[r2SCAN] AgCs5F6 (C2/m): minimum Ag–F interatomic distance = 2.19 Å, minimum Cs–F interatomic distance = 2.89 Å
[r2SCAN] Mo2TiScC3 (Cm): average volume per atom = 12.2 A^3/atom
[r2SCAN+rVV10] YLaC (C2/m): average Bader volume per La atom = 29.6 Å³, average Bader volume per Y atom = 25.2 Å³, average Bader volume per C atom = 20.2 Å³
[r2SCAN] Al4CuIr5 (P4/mmm): heat of formation = -0.82 eV per atom